{"formula": "amorphous InGaZnO4", "case": "O atom (bonded to 2 In and 2 Ga; 3.84 Å from the defect) at interstitial H (charge +1; as a hydroxyl; nearest metals Ga at 2.3 Å, Zn at 2.6 Å, In at 2.8 Å, In at 2.9 Å and In at 3.0 Å)", "xc": "r2SCAN", "remark": "not checked against measurements; a learned potential made the glass; includes a lasting rearrangement of the glass; without the cell's charged background, about 0.2 eV higher per unit of positive charge; with the core hole its sign may differ", "ΔEB(O 1s, initial state) with respect to the pristine-film O average [eV]": 0.13, "initial-state oxygen 1s core-electron binding energy minus that of the same atom without the defect [eV]": 0.31}